Relaxed structures from a DFT study of SiHI2 adsorbed on Si-terminated C54-TiSi2(111) precovered with 8.8 Si per nm²

They can include metastable forms and reference structures, such as a clean host or a free molecule. Learned potentials proposed many of the starting structures, and made any amorphous part.

A slab (HI2Si61Ti24), relaxed in rev-vdW-DF2 with the first 30 atoms held:
88
Lattice="11.8869 0 0 -3.2621 11.4608 0 0 0 25" pbc="T T F"
Si 0.07 2.651 6
Si 6.014 2.651 6
Si 2.945 6.471 6
Si 8.889 6.471 6
Si -0.123 10.292 6
Si 5.82 10.292 6
Si 3.042 1.896 6.934
Si 8.986 1.896 6.934
Si -0.026 5.716 6.934
Si 5.917 5.716 6.934
Si 2.849 9.536 6.934
Si 8.792 9.536 6.934
Ti 5.072 0.384 7.256
Ti 11.016 0.384 7.256
Ti 2.004 4.204 7.256
Ti 7.947 4.204 7.256
Ti -1.065 8.024 7.256
Ti 4.879 8.024 7.256
Ti -0.968 3.448 8.19
Ti 4.975 3.448 8.19
Ti 1.907 7.269 8.19
Ti 7.85 7.269 8.19
Ti -1.162 11.089 8.19
Ti 4.782 11.089 8.19
Si 1.062 1.936 8.512
Si 7.005 1.936 8.512
Si 3.937 5.757 8.512
Si 9.88 5.757 8.512
Si 0.868 9.577 8.512
Si 6.812 9.577 8.512
Si 4.017 1.181 9.426
Si 9.959 1.184 9.425
Si 0.949 5.002 9.433
Si 6.893 5.004 9.427
Si -2.123 8.827 9.428
Si 3.821 8.828 9.427
Si 2.919 3.438 9.704
Si 8.855 3.442 9.701
Si -0.163 7.266 9.688
Si 5.79 7.258 9.702
Si 2.721 11.082 9.703
Si 8.664 11.082 9.699
Si -0.041 2.646 10.681
Si 5.903 2.65 10.687
Si 2.849 6.477 10.708
Si 8.775 6.472 10.685
Si -0.233 10.298 10.681
Si 5.712 10.297 10.679
Ti 2.026 1.164 10.988
Ti 7.966 1.158 10.984
Ti -1.053 4.966 10.986
Ti 4.9 4.97 10.988
Ti 1.835 8.8 11.006
Ti 7.774 8.8 10.994
Ti 4.933 0.383 11.934
Ti 10.872 0.378 11.923
Ti 1.859 4.201 11.949
Ti 7.811 4.208 11.939
Ti -1.22 8.038 11.926
Ti 4.753 8.039 11.926
Si 0.796 6.574 12.096
Si 3.926 2.741 12.19
Si 9.866 2.726 12.162
Si 6.798 6.562 12.187
Si -2.213 10.395 12.174
Si 3.738 10.396 12.175
Si 0.957 1.882 13.198
Si 6.905 1.878 13.197
Si 9.798 5.74 13.201
Si 3.985 5.798 13.226
Si 0.746 9.536 13.193
Si 6.71 9.541 13.199
Si -0.24 4.203 13.528
Si 2.871 0.426 13.567
Si 8.82 0.43 13.562
Si 5.75 4.206 13.573
Si 2.699 8.115 13.562
Si 8.615 8.066 13.582
Si 1.794 5.771 14.146
Si 10.749 1.956 14.346
Si -1.346 9.61 14.346
Si 4.819 1.951 14.366
Si 7.696 5.777 14.351
Si 4.619 9.618 14.354
Si 1.623 5.742 16.468
I -0.557 6.717 17.086
I 1.837 3.383 17.158
H 2.68 6.53 17.167

A slab (HI2Si61Ti24), relaxed in rev-vdW-DF2 with the first 30 atoms held:
88
Lattice="11.8869 0 0 -3.2621 11.4608 0 0 0 25" pbc="T T F"
Si 0.07 2.651 6
Si 6.014 2.651 6
Si 2.945 6.471 6
Si 8.889 6.471 6
Si -0.123 10.292 6
Si 5.82 10.292 6
Si 3.042 1.896 6.934
Si 8.986 1.896 6.934
Si -0.026 5.716 6.934
Si 5.917 5.716 6.934
Si 2.849 9.536 6.934
Si 8.792 9.536 6.934
Ti 5.072 0.384 7.256
Ti 11.016 0.384 7.256
Ti 2.004 4.204 7.256
Ti 7.947 4.204 7.256
Ti -1.065 8.024 7.256
Ti 4.879 8.024 7.256
Ti -0.968 3.448 8.19
Ti 4.975 3.448 8.19
Ti 1.907 7.269 8.19
Ti 7.85 7.269 8.19
Ti -1.162 11.089 8.19
Ti 4.782 11.089 8.19
Si 1.062 1.936 8.512
Si 7.005 1.936 8.512
Si 3.937 5.757 8.512
Si 9.88 5.757 8.512
Si 0.868 9.577 8.512
Si 6.812 9.577 8.512
Si 4.017 1.185 9.425
Si 9.96 1.181 9.427
Si 0.951 5.004 9.426
Si 6.89 5.002 9.434
Si -2.123 8.829 9.428
Si 3.82 8.827 9.428
Si 2.913 3.442 9.701
Si 8.863 3.438 9.704
Si -0.152 7.259 9.703
Si 5.781 7.266 9.688
Si 2.721 11.083 9.7
Si 8.665 11.082 9.703
Si -0.041 2.649 10.686
Si 5.902 2.647 10.682
Si 2.831 6.472 10.684
Si 8.796 6.476 10.707
Si -0.23 10.299 10.678
Si 5.711 10.296 10.684
Ti 2.023 1.159 10.983
Ti 7.97 1.164 10.99
Ti -1.041 4.969 10.982
Ti 4.892 4.969 10.996
Ti 1.83 8.8 10.992
Ti 7.781 8.798 11.01
Ti 4.929 0.38 11.925
Ti 10.878 0.383 11.933
Ti 1.868 4.207 11.936
Ti 7.802 4.2 11.946
Ti -1.19 8.04 11.927
Ti 4.723 8.037 11.927
Si 6.742 6.574 12.087
Si 3.922 2.727 12.164
Si 9.87 2.744 12.191
Si 0.852 6.561 12.186
Si -2.203 10.398 12.171
Si 3.728 10.393 12.178
Si 0.96 1.883 13.196
Si 6.901 1.884 13.2
Si 3.84 5.736 13.199
Si 9.904 5.784 13.207
Si 0.765 9.541 13.199
Si 6.695 9.536 13.194
Si 2.873 0.431 13.561
Si 8.818 0.428 13.568
Si -0.193 4.217 13.573
Si 5.713 4.219 13.551
Si 2.667 8.067 13.577
Si 8.646 8.109 13.575
Si 7.715 5.767 14.159
Si 4.805 1.955 14.344
Si 4.603 9.61 14.35
Si 10.76 1.956 14.364
Si 1.741 5.78 14.356
Si -1.329 9.619 14.35
Si 7.905 5.644 16.482
I 7.796 3.254 17.091
I -1.83 6.668 17.143
H 6.819 6.354 17.217

A slab (HI2Si61Ti24), relaxed in rev-vdW-DF2 with the first 30 atoms held:
88
Lattice="11.8869 0 0 -3.2621 11.4608 0 0 0 25" pbc="T T F"
Si 0.07 2.651 6
Si 6.014 2.651 6
Si 2.945 6.471 6
Si 8.889 6.471 6
Si -0.123 10.292 6
Si 5.82 10.292 6
Si 3.042 1.896 6.934
Si 8.986 1.896 6.934
Si -0.026 5.716 6.934
Si 5.917 5.716 6.934
Si 2.849 9.536 6.934
Si 8.792 9.536 6.934
Ti 5.072 0.384 7.256
Ti 11.016 0.384 7.256
Ti 2.004 4.204 7.256
Ti 7.947 4.204 7.256
Ti -1.065 8.024 7.256
Ti 4.879 8.024 7.256
Ti -0.968 3.448 8.19
Ti 4.975 3.448 8.19
Ti 1.907 7.269 8.19
Ti 7.85 7.269 8.19
Ti -1.162 11.089 8.19
Ti 4.782 11.089 8.19
Si 1.062 1.936 8.512
Si 7.005 1.936 8.512
Si 3.937 5.757 8.512
Si 9.88 5.757 8.512
Si 0.868 9.577 8.512
Si 6.812 9.577 8.512
Si 4.017 1.181 9.427
Si 9.96 1.185 9.425
Si 0.946 5.002 9.434
Si 6.894 5.004 9.426
Si -2.123 8.827 9.428
Si 3.821 8.829 9.428
Si 2.919 3.438 9.704
Si 8.857 3.442 9.701
Si -0.163 7.267 9.688
Si 5.791 7.259 9.703
Si 2.722 11.083 9.703
Si 8.664 11.083 9.7
Si -0.041 2.647 10.682
Si 5.902 2.649 10.686
Si 2.853 6.477 10.707
Si 8.774 6.472 10.684
Si -0.233 10.296 10.684
Si 5.713 10.299 10.678
Ti 2.027 1.164 10.99
Ti 7.966 1.16 10.982
Ti -1.051 4.969 10.996
Ti 4.902 4.969 10.983
Ti 1.838 8.799 11.01
Ti 7.773 8.8 10.993
Ti 4.934 0.383 11.932
Ti 10.873 0.38 11.925
Ti 1.859 4.2 11.946
Ti 7.81 4.206 11.936
Ti -1.221 8.037 11.927
Ti 4.753 8.04 11.927
Si 0.799 6.575 12.086
Si 3.926 2.744 12.191
Si 9.865 2.727 12.164
Si 6.795 6.561 12.187
Si -2.215 10.393 12.178
Si 3.74 10.398 12.171
Si 0.957 1.884 13.2
Si 6.903 1.883 13.196
Si 9.782 5.735 13.199
Si 3.96 5.785 13.208
Si 0.751 9.535 13.194
Si 6.708 9.542 13.199
Si 2.874 0.428 13.568
Si 8.816 0.431 13.561
Si -0.23 4.219 13.55
Si 5.749 4.217 13.574
Si 2.702 8.108 13.575
Si 8.61 8.067 13.577
Si 1.771 5.767 14.159
Si 10.749 1.955 14.344
Si -1.341 9.61 14.35
Si 4.817 1.957 14.364
Si 7.684 5.78 14.357
Si 4.614 9.62 14.35
Si 1.958 5.638 16.481
I 1.857 3.245 17.081
I 4.102 6.676 17.145
H 0.868 6.34 17.22

A slab (HI2Si61Ti24), relaxed in rev-vdW-DF2 with the first 30 atoms held:
88
Lattice="11.8869 0 0 -3.2621 11.4608 0 0 0 25" pbc="T T F"
Si 0.07 2.651 6
Si 6.014 2.651 6
Si 2.945 6.471 6
Si 8.889 6.471 6
Si -0.123 10.292 6
Si 5.82 10.292 6
Si 3.042 1.896 6.934
Si 8.986 1.896 6.934
Si -0.026 5.716 6.934
Si 5.917 5.716 6.934
Si 2.849 9.536 6.934
Si 8.792 9.536 6.934
Ti 5.072 0.384 7.256
Ti 11.016 0.384 7.256
Ti 2.004 4.204 7.256
Ti 7.947 4.204 7.256
Ti -1.065 8.024 7.256
Ti 4.879 8.024 7.256
Ti -0.968 3.448 8.19
Ti 4.975 3.448 8.19
Ti 1.907 7.269 8.19
Ti 7.85 7.269 8.19
Ti -1.162 11.089 8.19
Ti 4.782 11.089 8.19
Si 1.062 1.936 8.512
Si 7.005 1.936 8.512
Si 3.937 5.757 8.512
Si 9.88 5.757 8.512
Si 0.868 9.577 8.512
Si 6.812 9.577 8.512
Si 4.018 1.18 9.426
Si 9.959 1.184 9.425
Si 0.948 5.002 9.433
Si 6.894 5.005 9.426
Si -2.123 8.828 9.428
Si 3.82 8.829 9.428
Si 2.919 3.437 9.701
Si 8.855 3.441 9.7
Si -0.162 7.266 9.689
Si 5.79 7.258 9.703
Si 2.722 11.083 9.706
Si 8.664 11.082 9.699
Si -0.043 2.646 10.678
Si 5.904 2.65 10.687
Si 2.848 6.474 10.71
Si 8.775 6.474 10.685
Si -0.23 10.297 10.683
Si 5.712 10.298 10.678
Ti 2.027 1.164 10.986
Ti 7.967 1.16 10.986
Ti -1.054 4.967 10.985
Ti 4.902 4.969 10.983
Ti 1.837 8.797 11.012
Ti 7.773 8.801 10.994
Ti 4.933 0.383 11.938
Ti 10.872 0.379 11.925
Ti 1.858 4.198 11.942
Ti 7.812 4.209 11.936
Ti -1.219 8.038 11.927
Ti 4.752 8.04 11.928
Si 0.794 6.569 12.099
Si 3.928 2.744 12.185
Si 9.866 2.728 12.164
Si 6.796 6.563 12.188
Si -2.213 10.395 12.172
Si 3.74 10.397 12.175
Si 0.957 1.883 13.195
Si 6.906 1.883 13.201
Si 9.793 5.742 13.2
Si 3.982 5.796 13.218
Si 0.75 9.529 13.2
Si 6.707 9.54 13.2
Si -0.24 4.21 13.527
Si 2.868 0.423 13.565
Si 8.818 0.428 13.563
Si 5.754 4.214 13.57
Si 2.705 8.107 13.577
Si 8.614 8.069 13.582
Si 1.792 5.756 14.148
Si 10.753 1.954 14.345
Si -1.345 9.611 14.344
Si 4.815 1.957 14.361
Si 7.693 5.78 14.356
Si 4.616 9.618 14.356
Si 1.694 5.728 16.476
H 1.573 4.357 17.054
I -0.304 7.006 17.153
I 3.782 6.739 17.32
